Mo substituting for W in Ti3WAl2 (P4/mmm) (1 in 4) was studied in optB88-vdW (remark: doubtful: it includes the strain energy of another functional's geometry), where its substitution energy E_sub equals -0.22 eV. Within HSE06+D3(BJ), Cl substituting for Se (site 4 of 8) in Hf2ZrTiSe8 (P1) (1 in 16) is found to have a substitution energy E_sub of -0.41 eV. Pt substituting for Cu (Pt_Cu) (site 3 of 3) in PdCu6 (R-3m, No. 166) (1 of 24 replaced) was studied in r2SCAN+SOC (remark: doubtful: it includes the strain energy of another functional's geometry), where its substitution energy E_sub equals -0.53 eV. Within DFT-PBEsol, Hf substituting for Ag (Hf_Ag) in silver(III) oxide (Fdd2, No. 43) (1 of 12 replaced) is found to have a substitution energy E_sub of -9.46 eV. Within AM05, Ti substituting for Lu in Lu3Al5O12 (Ia-3d) (1 in 12) (remark: doubtful: it includes the strain energy of another functional's geometry) is found to have a substitution energy E_sub of 2.97 eV. Si substituting for Ti in TiCr2 (Fd-3m) (1 in 8) was studied in DFT (LDA) (remark: doubtful: it includes the strain energy of another functional's geometry), where its substitution energy E_sub equals -0.04 eV. Within r2SCAN+SOC, Ga substituting for Ge (Ga_Ge) in Sc4Ir7Ge6 (Im-3m, No. 229) (1 of 12 replaced) is found to have a substitution energy E_sub of 0.12 eV. Pt substituting for Cu in CoAu2CuSn4 (P2/m) (1 in 4) was studied in DFT-PBEsol, where its substitution energy E_sub equals -0.98 eV. Ga substituting for Al (Ga_Al) (next to 6 Ag and 4 Al) in YAg7Al5 (C2, No. 5) (1 of 10 replaced) was studied in DFT-r2SCAN, where its substitution energy E_sub equals 0.11 eV. Bi substituting for Sn (Bi_Sn) in Ba3Sn2O7 (I4/mmm, No. 139) (1 of 4 replaced) was studied in r2SCAN+rVV10 (remark: doubtful: it includes the strain energy of another functional's geometry), where its substitution energy E_sub equals 3.03 eV. Within OFR2, Au substituting for Mg (Au_Mg) in magnesium selenate (Pnma, No. 62) (1 of 8 replaced) (remark: doubtful: it includes the strain energy of another functional's geometry) is found to have a substitution energy E_sub of 7.28 eV. Within DFT-HSE06, vanadium substituting for Zr in ZrRh3Zn2 (P-3m1, No. 164) (1 of 6 replaced) (remark: doubtful: it includes the strain energy of another functional's geometry) is found to have a substitution energy E_sub of 1.41 eV. Mg substituting for Nb in NbO (Pm-3m) (1 in 12) was studied in DFT (LDA) (remark: doubtful: it includes the strain energy of another functional's geometry), where its substitution energy E_sub equals 0.36 eV. Within r2SCAN+SOC, Ba substituting for Cs in CsAgCl3 (I4/mmm) (1 in 6) (remark: doubtful: it includes the strain energy of another functional's geometry) is found to have a substitution energy E_sub of -3.27 eV. Within DFT-r2SCAN, Te substituting for Si (Te_Si) in beta-silicon carbide (1 of 16 replaced) is found to have a substitution energy E_sub of 7.22 eV. Within MS-PBEl, Sn substituting for Ga (Sn_Ga) (12-fold site) in ScPt2Ga7 (Fmmm, No. 69) (1 of 21 replaced) (remark: doubtful: it includes the strain energy of another functional's geometry) is found to have a substitution energy E_sub of 0.39 eV. Within MS-B86bl, Ga substituting for Si (Ga_Si) (6-fold site) in BaAu6Si8 (R-3, No. 148) (1 of 16 replaced) (remark: doubtful: it includes the strain energy of another functional's geometry) is found to have a substitution energy E_sub of 0.08 eV. Hf substituting for Ta (Hf_Ta) (site 3 of 4) in Ta2WAlC2 (P3m1, No. 156) (1 of 16 replaced) was studied in PET-MAD-S 1.6 (machine-learned potential), where its substitution energy E_sub equals -0.37 eV. Sb substituting for Te (Sb_Te) (next to 2 Cd and 2 Zn) in CdZn3Se2Te2 (Amm2, No. 38) (1 of 8 replaced) was studied in DFT-PBEsol, where its substitution energy E_sub equals 1.50 eV. Ti substituting for Zr (Ti_Zr) in MgSc2Zr (P4/mmm, No. 123) (1 of 8 replaced) was studied in PET-MAD-S 1.6 (machine-learned potential), where its substitution energy E_sub equals 0.35 eV. Within MACE-MPA-0 (machine-learned potential), Pb substituting for Ta (Pb_Ta) in tantalum disulfide (R-3m, No. 166) (1 of 8 replaced) (remark: doubtful: it includes the strain energy of another functional's geometry) is found to have a substitution energy E_sub of 4.18 eV. Bi substituting for Y (Bi_Y) (next to 6 Se) in ordered YSe0.75S0.25 (Pm-3m, No. 221) (1 of 16 replaced) was studied in DFT-r2SCAN, where its substitution energy E_sub equals 3.92 eV. Hf substituting for vanadium (Hf_V) in VZn7 (Fm-3m, No. 225) (1 of 4 replaced) was studied in DFT-PBEsol, where its substitution energy E_sub equals -0.10 eV. Within PET-OMat-S (machine-learned potential), Ga substituting for Zn in BaMgZn2Al2 (P-3m1) (1 in 8) is found to have a substitution energy E_sub of -0.23 eV. Within DFT-HSE06, Co substituting for Pt (Co_Pt) in Pt2B (P6_3/mmc, No. 194) (1 of 16 replaced) (remark: doubtful) is found to have a substitution energy E_sub of -0.25 eV. Within PET-OMat-S (machine-learned potential), Mn substituting for Cd (Mn_Cd) (site 3 of 4) in Cd4Hg3Te7 (R3m, No. 160) (1 of 12 replaced) is found to have a substitution energy E_sub of 0.64 eV. Bi substituting for Sn in Sn2ZrF8 (C2/m) (1 in 6) was studied in BEEF-vdW (remark: doubtful: it includes the strain energy of another functional's geometry), where its substitution energy E_sub equals 1.72 eV. Mg substituting for Ga (Mg_Ga) (site 1 of 3) in Ga3Al5N7As (Cm, No. 8) (1 of 6 replaced) was studied in DFT-r2SCAN, where its substitution energy E_sub equals -0.84 eV. Within DFT-HSE06, Ge substituting for C in CdC2O4 (P21/c) (1 in 8) is found to have a substitution energy E_sub of 0.95 eV. Ta substituting for In in InTe (Fm-3m) (1 in 16) was studied in AM05 (remark: doubtful: it includes the strain energy of another functional's geometry), where its substitution energy E_sub equals 1.16 eV. In substituting for Mo (In_Mo) in ZrNbMoN3 (P-3m1, No. 164) (1 of 8 replaced) was studied in DFT-r2SCAN, where its substitution energy E_sub equals 2.24 eV. Cd substituting for W (Cd_W) in δ-tungsten mononitride (1 of 18 replaced) was studied in r2SCAN-L (remark: doubtful: it includes the strain energy of another functional's geometry), where its substitution energy E_sub equals 0.36 eV.